First-principles data

Task: estimate the r2SCAN+rVV10 result for C₁₁H₁₂Au₂Cl₈N₂ (space group Ima2).
Answer: formation enthalpy -0.24 eV atom⁻¹

Q: What does hybrid DFT (HSE06) give for SnTlBr₃ (space group R3c)?
A: The calculated Eg^dir is 3.58 eV, the calculated energy gap including spin-orbit interaction is 3.19 eV and the calculated minimum vertical band gap in the presence of SOC is 3.31 eV.

Q: What does DFT (r2SCAN) give for Ni₂TbSi₂ (space group I4/mmm)?
A: The compression modulus is 147 GPa.

Q: What does DFT (r2SCAN) give for CoTbSi₃ (space group I4mm)?
A: The unscreened Drude plasma frequency ħω_p is 4.10 eV, the minimum principal-axis bare plasma energy ħω_p,min is 3.52 eV, the lowest plasmon energy ħω_pl is 17.75 eV, the αs (opaque sample) is 43 %, the VLT (10 nm film) is 18 % and the spectral extent of optical hyperbolicity is 0.00 eV.

Q: What does DFT (r2SCAN) give for Pd₄CaGe₂ (space group P4₂/mnm)?
A: The formation enthalpy is -0.68 eV atom⁻¹.

Task: estimate the DFT (r2SCAN) result for RuCrP₂ (space group Cmc2₁).
Answer: volume per atom 13.5 Å³/atom

Task: estimate the DFT (r2SCAN) result for Be₅PdRh₄ (space group P4/mmm).
Answer: mean atoms-in-molecules (AIM) charge on Rh -1.67 e, mean atoms-in-molecules (AIM) charge on Pd -1.16 e and mean atoms-in-molecules (AIM) charge on Be 1.57 e

Task: estimate the DFT (r2SCAN) result for Ni₄TiZrHfAs₄ (space group Pm).
Answer: stiffness coefficient c44 85.5 GPa, stiffness coefficient c55 66.1 GPa, stiffness coefficient c66 77.9 GPa, stiffness coefficient c15 7.1 GPa, stiffness coefficient c25 0.7 GPa and stiffness coefficient c35 8.6 GPa